When a surface N atom (bonded to 3 Si; 3.2 Å below the surface's top heavy atom; one of 12 alike) of β-Si3N4(0001) with 6.0 Cl and 6.0 NH per nm² is calculated with r²SCAN on r²SCAN+rVV10 geometries, the ground-state Bader charge of N is -2.31 e, the q_Bader(N) with the core hole (hole charge included) is -1.72 e and the range of initial-state N 1s core-level shifts among like atoms (max − min) is 0.25 eV.

When an N atom (bonded to 5 Ti at 2.12 to 2.23 Å and 1 Hf at 2.16 Å; 2.9 Å from the defect's centre; in the electrode's outer plane) at an N vacancy (in the electrode's outer plane) in a stack of amorphous HfO2 between TiN(001) electrodes is calculated with r2SCAN (remark: one small model of the interface; the stack has a lower, rebuilt form), the ground-state Bader charge of N is -1.90 e.

When an N atom (bonded to C and W, and to Al of the surface) of intact adsorbed W(NtBu)2(NMe2)2 on bare α-Al2O3(0001) (coverage 0.73 per nm²) is calculated with r²SCAN on r²SCAN+rVV10 geometries, the ground-state Bader charge of N is -1.33 e, the q_Bader(N) with the core hole (hole charge included) is -1.22 e and the extra electrons in the adsorbate's Bader volumes with the core hole relative to the ground state (overestimate of charge transfer) is 0.21.

When one nitrogen atom introduced into the amorphous TiSi structure (in one cell, at the highest saddle of the easiest endless path, with nearby atoms Si 1.77, Ti 2.00, Ti 2.04, Ti 2.16, Ti 2.34 Å away) is calculated with r2SCAN (remark: a learned potential made the glass), the q_Bader(N) is -1.93 e, the approximate partial volume of N is 4.8 Å^3 and the maximum host-atom displacement d_max (found for silicon) is 0.60 Å.

When the point defect N_{i} in tetragonal TiAl3 (titanium trialuminide) (I4/mmm) (energetically preferred site, N with 4 Al and 2 Ti neighbors) is calculated with r2SCAN, the N Bader charge is -2.43 e and the N Bader volume is 14.0 Å^3.

We ran r²SCAN on r²SCAN+rVV10 geometries on an N atom (in C8H24N4Ta; bonded to 2 C and Ta, and to Si of the surface) of reacted Ta(NMe2)5 (split into C6H18N3Ta (on Si) and 2 × C2H6N (on Si)) on bare Si(100), with buckled dimers (p(2×2)) (coverage 0.85 per nm²) (remark: other products may be lower) and found that its ground-state Bader charge of N is -1.49 e, its q_Bader(N) with the core hole (hole charge included) is -1.31 e and its extra electrons in the adsorbate's Bader volumes with the core hole relative to the ground state (overestimate of charge transfer) is 0.22.

When an N atom (bonded to 2 C and Al; one of 3 alike) of intact adsorbed Al(NMe2)3 on (2×2)-O/Ru(0001) (0.25 ML, hcp hollow) (coverage 0.99 × 10¹⁴ cm⁻²) is calculated with r²SCAN on r²SCAN+rVV10 geometries, the ground-state Bader charge of N is -1.46 e, the q_Bader(N) with the core hole (hole charge included) is -1.30 e and the extra electrons in the adsorbate's Bader volumes with the core hole relative to the ground state (overestimate of charge transfer) is 0.56.

When the O_{N}–Ga_{Al} complex in wurtzite aluminum nitride (P63mc) (charge state +1) is calculated with r2SCAN, the average Bader charge of 3 N atoms 2.4 Å from the defect center is -2.18 e, the average Bader charge of 3 Al atoms 2.5 Å from the defect center is 2.42 e, the net atomic charge from Bader analysis for one N atom 2.9 Å from the center of the defect is -2.41 e, the net atomic charge from Bader analysis for one N atom 3.2 Å from the center of the defect is -2.41 e, the average Bader charge of 2 N atoms 3.7 Å from the defect center is -2.41 e and the average Bader charge of 2 Al atoms 3.7 Å from the defect center is 2.41 e.

We ran r²SCAN on r²SCAN+rVV10 geometries on an N atom (bonded to 2 C and Zr, and to Rh of the surface; one of 3 alike) of intact adsorbed Zr(NMe2)4 on bare (111)-oriented rhodium surface (coverage 1.01 × 10¹⁴ cm⁻²) and found that its ground-state Bader charge of N is -1.19 e, its q_Bader(N) with the core hole (hole charge included) is -1.18 e, its extra electrons in the adsorbate's Bader volumes with the core hole relative to the ground state (overestimate of charge transfer) is 0.67 and its range of initial-state N 1s core-level shifts among like atoms (max − min) is 0.05 eV.

We ran r²SCAN on r²SCAN+rVV10 geometries on an N atom (bonded to 2 C) of intact adsorbed 1,2,4-triazole on amorphous HfO2 with 6.7 OH per nm² (coverage 0.84 per nm²) (remark: one small patch, and a learned potential made the glass) and found that its ground-state Bader charge of N is -1.26 e, its q_Bader(N) with the core hole (hole charge included) is -1.12 e and its extra electrons in the adsorbate's Bader volumes with the core hole relative to the ground state (overestimate of charge transfer) is 0.14.

We ran r²SCAN on r²SCAN+rVV10 geometries on an N atom (bonded to 2 C and Ta; N-C 1.45 to 1.46 Å, N-Ta 2.04 Å; one of 2 alike) of intact adsorbed Ta(NMe2)5 on Ir(111) surface with a 1/4 ML (2×2) oxygen overlayer in fcc hollow sites (coverage 0.98 × 10¹⁴ cm⁻²) (remark: at best metastable, as a reacted form is lower; the hole is probably overscreened in this small cell) and found that its q_Bader(N) with the core hole (hole charge included) is -1.19 e and its extra electrons in the adsorbate's Bader volumes with the core hole relative to the ground state (overestimate of charge transfer) is 0.55.

When the point defect N_{i} in β-gallium oxide (charge -1, on the O site with 3 Ga at 1.84 to 1.94 Å, atom: N with 1 O at 1.44 Å and 3 Ga at 1.91 to 1.99 Å, part of the defect) is calculated with r2SCAN, the ground-state Bader charge of N is -0.88 e.

We ran r²SCAN on r²SCAN+rVV10 geometries on an N atom (in C6H18N3Zr; bonded to 2 C and Zr) of reacted Zr(NMe2)4 (split into C6H18N3Zr (on O and Zr) and C2H6N (on Zr)) on bare (-111) surface of monoclinic ZrO2 (coverage 0.75 × 10¹⁴ cm⁻²) (remark: other products may be lower) and found that its ground-state Bader charge of N is -1.30 e, its q_Bader(N) with the core hole (hole charge included) is -1.21 e and its extra electrons in the adsorbate's Bader volumes with the core hole relative to the ground state (overestimate of charge transfer) is 0.25.

When a surface N atom (bonded to 5 Ti, and to Si of the adsorbate; level with the adsorbate-free surface's top heavy atom) beside intact adsorbed Si2H6 on bare TiN(100) (coverage 0.86 per nm²) is calculated with r²SCAN on r²SCAN+rVV10 geometries, the ground-state Bader charge of N is -2.03 e and the q_Bader(N) with the core hole (hole charge included) is -1.64 e.

When the point defect Se_{N} in hexagonal gallium nitride (charge +1, atom: N with 4 Ga at 1.91 to 1.96 Å, 3.3 Å from the defect) is calculated with r2SCAN, the ground-state Bader charge of N is -1.60 e and the change in N Bader charge relative to the perfect crystal is 0.01 e.

We ran r²SCAN on r²SCAN+rVV10 geometries on an N atom (in C2H6N; bonded to 2 C, and to Zn of the surface) of the adsorbed product of the step Hf(NMe2)4 → Hf(NMe2)3* + NMe2* on bare wurtzite ZnO(10-10) (coverage 0.75 per nm²) (remark: the product may have lower forms) and found that its ground-state Bader charge of N is -1.22 e, its q_Bader(N) with the core hole (hole charge included) is -1.17 e and its extra electrons in the adsorbate's Bader volumes with the core hole relative to the ground state (overestimate of charge transfer) is 0.30.